1. Nb4SnC2S (P-6m2, hexagonal), neutral Sn vacancy (V_Sn), 32-atom cell, from the pure elements: r2SCAN+rVV10 (remark: doubtful) defect formation energy 1.78 eV
2. BaRh2Si9 (P-1, triclinic), neutral Rh vacancy (V_Rh) (site 2 of 2), 48-atom cell, from the pure elements: PBEsol defect formation energy 4.53 eV
3. BaPtP2 (P2/m, monoclinic), neutral antisite Pt on the P sublattice (Pt_P), 32-atom cell, from the pure elements: PET-MAD-S 1.6 (machine-learned potential) defect formation energy 0.58 eV
4. SrMg5 (P6/mmm), neutral Mg-on-Sr antisite, 72-atom cell, Mg-rich: r2SCAN defect formation energy 0.99 eV
5. CaYPd6 (P-6m2, hexagonal), neutral interstitial H (H_i), 24-atom cell, from the pure elements: SOGGA (remark: doubtful: it includes the strain energy of another functional's geometry) defect formation energy -0.92 eV
6. La5AgSn2 (I4/mmm), neutral La-on-Sn antisite, 32-atom cell, from the pure elements: r2SCAN+SOC (remark: doubtful: it includes the strain energy of another functional's geometry) defect formation energy 2.64 eV
7. In3Al4P6As (Cm, monoclinic), neutral In vacancy (V_In) (site 3 of 3), 42-atom cell, from the pure elements: SevenNet-0 (machine-learned potential) defect formation energy 2.34 eV
8. La2Ir5B4 (Fmmm), neutral Ir vacancy (site 1 of 3), 33-atom cell, from the pure elements: PBEsol defect formation energy 3.68 eV
9. Cd6SSeTe4 (P3m1), neutral Cd vacancy (site 6 of 6), 36-atom cell, from the pure elements: LDA (remark: doubtful: it includes the strain energy of another functional's geometry) defect formation energy 3.18 eV
10. Y2Pt2Pd4B (I4/mmm), neutral H interstitial, 36-atom cell, from the pure elements: r2SCAN+rVV10 defect formation energy 0.72 eV
11. SnSi5 (Cmc21, orthorhombic), neutral interstitial Sn (Sn_i), 36-atom cell, Sn-rich: WC (remark: doubtful: it includes the strain energy of another functional's geometry) defect formation energy 0.96 eV
12. Rb2MnCl5Br (I4mm, tetragonal), neutral antisite Cl on the Br sublattice (Cl_Br), 36-atom cell, from the pure elements: HSE06 (remark: doubtful: it includes the strain energy of another functional's geometry) defect formation energy -0.34 eV
13. Ca3Ir4Ge4 (I-43m, cubic), neutral interstitial B (B_i), 33-atom cell, from the pure elements: optB86b-vdW (remark: doubtful: it includes the strain energy of another functional's geometry) defect formation energy 0.77 eV
14. ordered HfS0.25Se1.5Te0.25 (Cm, monoclinic), neutral antisite Te on the Se sublattice (Te_Se) (site 4 of 6), 36-atom cell, from the pure elements: r2SCAN+D3(BJ)-ATM (remark: doubtful: it includes the strain energy of another functional's geometry) defect formation energy 0.92 eV
15. BaLa2S4 (Cmcm), neutral F interstitial, 28-atom cell, from the pure elements: HSE06 (remark: doubtful: it includes the strain energy of another functional's geometry) defect formation energy -1.62 eV
16. ordered Mg0.375Cd0.375Zn0.25O (Amm2, orthorhombic), neutral antisite Zn on the Mg sublattice (Zn_Mg) (site 2 of 3), 32-atom cell, from the pure elements: PBEsol+D3(BJ) (remark: doubtful: it includes the strain energy of another functional's geometry) defect formation energy 2.79 eV
17. W3VS7Se (P3m1), neutral W vacancy (site 3 of 3), 36-atom cell, from the pure elements: rVV10 defect formation energy 4.64 eV
18. Ti3Ir (Fm-3m, cubic), neutral interstitial B (B_i), 32-atom cell, Ir-rich: PBEsol defect formation energy 0.64 eV
19. CrZrCN (R3m, rhombohedral), neutral Zr vacancy (V_Zr), 28-atom cell, from the pure elements: r2SCAN+rVV10 (remark: not the ground state; doubtful: it includes the strain energy of another functional's geometry) defect formation energy 6.91 eV
20. MgCuSnS4 (Imma), neutral S-on-Cu antisite, 28-atom cell, from the pure elements: r2SCAN (remark: doubtful: the cell, or its vacuum, may be too small for this result) defect formation energy 1.70 eV
21. Te-I, neutral interstitial Li (Li_i), 27-atom cell, from the pure elements: r2SCAN (remark: doubtful: it includes the strain energy of another functional's geometry) defect formation energy -0.57 eV
22. In3GaAl2As6 (Cm, monoclinic), neutral As vacancy (V_As) (next to 2 Ga and 2 In), 36-atom cell, from the pure elements: HSE06 (remark: doubtful: it includes the strain energy of another functional's geometry) defect formation energy 3.29 eV
23. V3Mo5N8 (P-3m1, trigonal), neutral antisite vanadium on the Mo sublattice (site 2 of 3), 32-atom cell, from the pure elements: r2SCAN defect formation energy -1.37 eV
24. Y8Ge3TeSe4 (R-3m, rhombohedral), neutral interstitial Ge (Ge_i), 32-atom cell, from the pure elements: MACE-MPA-0 (machine-learned potential) defect formation energy 2.39 eV
25. Pd8InAl2 (P-1, triclinic), neutral Pd vacancy (V_Pd) (next to 1 Al, 2 In and 9 Pd), 33-atom cell, from the pure elements: PBEsol defect formation energy 1.55 eV
26. ordered CaZnSi0.5Ge0.5 (P-6m2, hexagonal), neutral Ge vacancy (V_Ge), 24-atom cell, from the pure elements: MACE-MPA-0 (machine-learned potential) defect formation energy 1.89 eV
27. Mg2Hf2Zr (I4/mmm, tetragonal), neutral Mg vacancy (V_Mg), 25-atom cell, from the pure elements: r2SCAN+SOC (remark: doubtful: it includes the strain energy of another functional's geometry) defect formation energy 1.55 eV
28. GeSi2 (P-4m2, tetragonal), neutral Si vacancy (V_Si) (site 2 of 5), 48-atom cell, Si-rich: PET-MAD-S 1.6 (machine-learned potential) defect formation energy 3.26 eV
29. Co4InS8 (F-43m), neutral In-on-S antisite (4-fold site), 26-atom cell, from the pure elements: MACE-MPA-0 (machine-learned potential) defect formation energy 1.21 eV
30. MgYHgTl (F-43m, cubic), neutral Mg vacancy (V_Mg), 32-atom cell, from the pure elements: HSE06 (remark: doubtful: it includes the strain energy of another functional's geometry) defect formation energy 1.07 eV
31. ordered Ta0.5Nb0.5As1.25P0.75 (Cm, monoclinic), neutral P vacancy (V_P) (next to 3 As, 3 Nb and 2 Ta), 36-atom cell, from the pure elements: HSE06 (remark: doubtful: it includes the strain energy of another functional's geometry) defect formation energy 2.98 eV
32. In3Ga3As2Sb4 (P3m1), neutral As-on-In antisite (site 3 of 3), 36-atom cell, from the pure elements: r2SCAN defect formation energy 1.89 eV